First-principles data

With G0W0@ωB97X-D3(BJ)//ωB97X-D3(BJ), we obtain for gaseous ZnCl(O2CH) (name: chloro(formato)zinc) (remark: not checked against measurements) a binding energy of occupied level 14 (counted from the highest, with levels of like energy grouped) of 24.7 eV, a binding energy of occupied level 15 (counted from the highest, with levels of like energy grouped) of 31.3 eV and a binding energy of occupied level 16 (counted from the highest, with levels of like energy grouped) of 34.4 eV.
With RPBE//r2SCAN+rVV10, we obtain for the ligand transfer F* + BBr3 → Br* + BFBr2, which hands Br to a top Si atom (originally bonded to 3 O and 1 F) on amorphous SiO2 with 4.1 F per nm² (1.45 nm² cell) (remark: not checked against measurements; one patch of a glass that a learned potential made; the surface is metastable, as it has a lower form) an adsorption energy before reaction (negative if bound) of 0.40 eV, a reaction energy (from the separated reactants to the separated products) of -0.02 eV, a reaction energy (from the separated reactants to the adsorbed products, before desorption) of 0.81 eV and a desorption energy of the gaseous product of -0.83 eV.
Calculations on the N–N complex (N_O–N_O) in rhombohedral LaAlO3 (energetically preferred configuration in each charge state) with r2SCAN meta-GGA (remark: rough, as the host's stress is far from linear; not checked against measurements) yield a relaxation volume (charge +3, Fermi level at the valence band top) of 14.6 Å³ and a relaxation volume (charge +3, Fermi level at the conduction band bottom) of 11.8 Å³.
Calculations on the reaction Ti(CH3)2Cp2* + H* → Ti(CH3)2(Cp)* + CpH* on Si-terminated C49-TiSi2(021) (axes a < c < b) with harmonic transition-state theory on rev-vdW-DF2 (remark: this method missed its lab check on barriers; the saddle is only one stage's, and another may be higher; the barrier may be far too high, as the path may not begin at the reactant's lowest pose; DFT didn't follow the whole path) yield a log10 of the forward rate constant in s⁻¹ (200 °C, per site at unit coverages) of -7.3, a log10 of the forward rate constant in s⁻¹ (300 °C, per site at unit coverages) of -3.7, a log10 of the forward rate constant in s⁻¹ (400 °C, per site at unit coverages) of -1.1 and a log10 of the backward rate constant in s⁻¹ (300 °C, per site at unit coverages) of -3.5.
With PBEsol ΔSCF on r2SCAN+rVV10 geometries, we obtain for a Mo atom (bonded to 6 C) of intact adsorbed Mo(CO)6 on clean (001) face of HfO2 in the monoclinic phase (coverage = 0.95/nm2) (remark: not checked against measurements; the surface is metastable, as it has a lower form; a bond of the surface opens; less sure for a transition metal in a compound) a core-level Mo 3d5/2 binding-energy shift (relative to Mo bonded to 6 C in gaseous hexacarbonylmolybdenum) of -1.49 eV.
With r2SCAN meta-GGA, we obtain for an O atom (bonded to 1 In and 3 Zn; 2.57 Å from the defect) at an O vacancy holding one H (charge -1; as H on metal; the missing O was bonded to 1 In, 1 Ga and 2 Zn; nearest metals Zn at 1.5 Å, Ga at 1.7 Å, Zn at 2.0 Å, In at 2.6 Å and Ga at 3.5 Å) in amorphous In-Ga-Zn-O (In:Ga:Zn = 1:3:6) (remark: such values missed their lab check; a learned potential made the glass; metals trap two of the electrons, and in HSE06 such forms are almost never as stable as charge +1) a quadrupole coupling C_Q of ¹⁷O of -1.89 MHz and a field-gradient asymmetry η of 0.76.
Calculations on an In atom (bonded to 5 O at 2.11 to 2.24 Å) in amorphous ternary oxide containing indium and gallium in a mole ratio of 1 to 2 (quenched, defect-free, sample ID 7) with LAK on r2SCAN geometries (remark: such values missed their lab check, which had only other elements; a learned potential made the glass) yield a quadrupole coupling C_Q of ¹¹⁵In of -207 MHz.
Calculations on the etch step (*NH)2(*O)SiF + HCl(g) → (*NH)(*O)SiClF + *NH2 (HCl breaking the Si-N back bond) on amorphous Si2N2O with 1.7 NH2, 3.4 OH and 3.4 NH per nm² (at the Si that starts bonded to F at 1.59, O at 1.64, N at 1.69 and N at 1.71 Å, whose 1.71 Å bond breaks, 1.18 nm² cell) with RPBE//r2SCAN+rVV10 (remark: r2SCAN+rVV10 missed its lab check on barriers; a higher saddle may lie on the way; a proton is already shared or passed in the adsorbed state; its edge-sharing tetrahedra may be unusually reactive; one patch of a glass that a learned potential made; one site of one small amorphous model; the saddle covers only a later part of the step; the surface is metastable, as it has a lower form) yield an activation barrier (from the adsorbed state) of 1.03 eV.